r2SCAN+rVV10 with HSE06 band edges predicts that interstitial Cl in DyAl3Cl12 [P3112] (in the growth that favours it most) has an energy of defect formation with the Fermi level at the gap centre of 0.41 eV.

r2SCAN with HSE06 band edges predicts that the O_As defect in Ga4AsP3 [P-43m] (at the allowed chemical potentials that minimize its formation energy) (remark: further charges may be stable) has an energy of defect formation with the Fermi level at the gap centre of 2.12 eV.